Calculated properties

4H-SiC (P6_3mc), F–Mg defect pair (F_i–Mg_Si), 4H polytype, charge state +1, S = 1, at the quasi-cubic Si site, approximately Cs symmetry by r2SCAN on HSE06 geometries -> total spin population on the C atoms 1.82 electrons, total spin population on the F atoms 0.04 electrons, total spin population on the Mg atoms 0.09 electrons, total spin population on the Si atoms 0.05 electrons